{"compound": "amorphous-phase SiO2, θ(F) = 4.1 nm⁻²", "system": "ligand transfer F* + GaCl3 → Cl* + GaFCl2, which hands Cl to a top Si atom (originally bonded to 3 O and 1 F), 1.45 nm² cell", "method": "r2SCAN+rVV10", "remark": "one patch of a glass that a learned potential made; the surface is metastable, as it has a lower form", "ΔZPE of activation from the adsorbed state [eV]": -0.01, "zero-point correction to the apparent activation barrier, measured from the separated reactants [eV]": 0.00, "zero-point energy correction to the pre-reaction adsorption energy [eV]": 0.01, "zero-point vibrational energy correction to the overall reaction energy, separated reactants to separated products [eV]": -0.02}